Calculated properties

[SevenNet-l3i5 (machine-learned potential)] ZrHfPb2O6 (#123): formation enthalpy = -2.46 eV per atom
[DFT (r2SCAN)] BiRuO3 (R3m): formation enthalpy = -0.98 eV per atom
[SevenNet-l3i5 (machine-learned potential)] Ru5GeSi4 (#166): formation enthalpy = -0.55 eV per atom
[DFT (PBEsol)] Pb3ZrNb2O9 (P4mm): formation enthalpy = -2.19 eV per atom
[PET-OMAD-S (machine-learned potential)] Na3SbSe3 (P213): formation enthalpy = -0.82 eV per atom
[vdW-DF-C09] Mo2W2Se7Te (#156) (remark: doubtful: it includes the strain energy of another functional's geometry): formation enthalpy = -0.51 eV per atom
[DFT (PBEsol)] Th2SbO2I (#99): formation enthalpy = -2.49 eV per atom
[DFT (PBEsol)] RuCoNiGe6 (C2/c): formation enthalpy = -0.18 eV per atom
[PET-OMat-S (machine-learned potential)] FeAgP (#189): formation enthalpy = 0.34 eV per atom
[PET-OMat-S (machine-learned potential)] Sn2In3Ni3 (#6): formation enthalpy = -0.04 eV per atom
[DFT (r2SCAN)] RbAsF6 (R-3): formation enthalpy = -2.66 eV per atom
[DFT (PBEsol)] RbSnI3 (Pm-3m): formation enthalpy = -1.05 eV per atom
[WC] cubic GeTiO3: formation enthalpy = -2.07 eV per atom
[PBE+U] Zn4Fe2Rb2O7 (#136): formation enthalpy = -1.63 eV per atom
[rev-vdW-DF2] CaCu5-type Co5La (remark: doubtful: it includes the strain energy of another functional's geometry): formation enthalpy = -0.02 eV per atom
[SevenNet-0 (machine-learned potential)] GdAs (Fm-3m): formation enthalpy = -1.54 eV per atom; vs observed: formation enthalpy -74.4 kcal/mol (NaCl structure)
[PW91] YGaN2 (R-3m): formation enthalpy = -0.99 eV per atom
[DFT (r2SCAN)] MnSi2 (#139): formation enthalpy = -0.19 eV per atom
[DFT (PBE)] 4H-ZnS, started as P63mc (form 1): formation enthalpy = -0.80 eV per atom; vs observed: ZnS (cubic, F-43m): formation enthalpy -205.2 kJ/mol (298 K)
[DFT (PBEsol)] Al2InSc2N5 (#166): formation enthalpy = -1.28 eV per atom
[DFT (PBE)] InYN2 (#6) (remark: doubtful: it includes the strain energy of another functional's geometry): formation enthalpy = -0.71 eV per atom
[rev-vdW-DF2] Ti4S3Se4Te (#156): formation enthalpy = -1.09 eV per atom
[revPBE] Sc4GeO8 (#12) (remark: doubtful: it includes the strain energy of another functional's geometry): formation enthalpy = -2.86 eV per atom
[SevenNet-0 (machine-learned potential)] corundum-type In2O3 (R-3c): formation enthalpy = -1.60 eV per atom; vs observed: formation enthalpy -925.92 kJ/mol (α, 298 K)
[MACE-MPA-0 (machine-learned potential)] Ta2SiGe (#47): formation enthalpy = -0.13 eV per atom
[DFT (PBEsol)] YMg2CSb (#123): formation enthalpy = -0.44 eV per atom
[DFT (PBEsol)] In2Ga2Al3Sb7 (I-4m2): formation enthalpy = -0.09 eV per atom
[DFT (PBEsol)] MoCuBa2Se6 (#87): formation enthalpy = -0.89 eV per atom
[SevenNet-l3i5+D3(BJ) (machine-learned potential)] AlGaAsSb (#160): formation enthalpy = -0.23 eV per atom
[DFT (PBE)] Cu5Ag2Co (#156): formation enthalpy = 0.16 eV per atom
[DFT (PBEsol)] Cu2LiNaSe2 (#71): formation enthalpy = -0.47 eV per atom
[DFT (PBE)] SnTa3CGe3 (Cm): formation enthalpy = 0.04 eV per atom